compound, system, functional, remark, calculated mean energy of the second-lowest majority-spin In p level in the gap (above the valence band edge) [eV], calculated bottom of the second-lowest majority-spin In p level in the gap (above the valence band edge) [eV], calculated top of the second-lowest majority-spin In p level in the gap (above the valence band edge) [eV], filling of the second-lowest majority-spin In p level in the gap [%], share on In of the second-lowest majority-spin In p level in the gap [%]
3C-SiC (F-43m) with In on 3.7% of the C sites (1.8×10²¹ cm⁻³), "periodic array of neutral dopants, at the undoped r2SCAN lattice, no spin-orbit coupling", HSE06 on r2SCAN geometries, not checked against measurements, 2.25, 2.25, 2.25, 100, 29